Q: What does r2SCAN on HSE06 geometries give for the (As<sub>Si</sub>–Zn<sub>Si</sub>) defect complex in diamond cubic silicon (charge 0, spin 1/2, about Cs symmetry, nucleus: Si with 4 Si at 2.36 to 2.37 Å, 3.83 Å from the atom with the most spin, mean of 2 alike) (remark: the isotropic part lacks core polarization)?
A: The Fermi-contact hyperfine coupling a for silicon-29 is -13.9 MHz and the axial spin-dipolar term b of the ²⁹Si A-tensor (A∥ = a<sub>iso</sub> + 2b) is -4.18 MHz.